Simulation summary

Compound & System & Theory & Remark & Minimum log10 ratio of the uptake rate on Ru(0001) to that on SiO$_{2}$ at 150 °C & Minimum log10 ratio of the uptake rate on Ru(0001) to that on SiO$_{2}$ at 250 °C & Minimum log10 ratio of the uptake rate on Ru(0001) to that on SiO$_{2}$ at 350 °C & Upper limit of log10 of the uptake rate on Ru(0001) over that on SiO$_{2}$ at 150 °C & Upper limit of log10 of the uptake rate on Ru(0001) over that on SiO$_{2}$ at 250 °C & Upper limit of log10 of the uptake rate on Ru(0001) over that on SiO$_{2}$ at 350 °C \\
\hline
bare Ru(0001) versus amorphous SiO2 with 4.1 OH per nm² & initial uptake of (benzene)(1,3-cyclohexadiene)ruthenium after the inhibitor aniline (100 Pa; a layer with a one-molecule gap in each cell wherever it stays), precursor at 10 Pa & transition-state theory on rev-vdW-DF2//r²SCAN+rVV10 (no better than guessing on published processes) & this method missed its lab check on sticking probabilities; first steps on ideal surfaces, not a film's selectivity; one patch of a glass that a learned potential made; the limits are for a further step that takes 1 s or no time; the slab has a lower form; this approach missed its lab check on selectivity; uptake on Ru(0001) may be too high; uptake on SiO2 may be too low & 2.7 & 3.2 & 3.6 & 6.0 & 8.6 & 10.3 \\